Simulation summary

twin boundary on the (43$\bar{7}$4) plane of WC-type TaN | LDA + Landauer transport (remark: the same calculation in r2SCAN missed its lab check on pure metals' clean boundaries; a lower structure may exist; sensitive to the cell, as the crystal has few channels; its magnetic state is unsure) | spin-up specific resistance 46.6 fΩ m² | AR_↓ 46.6 fΩ m²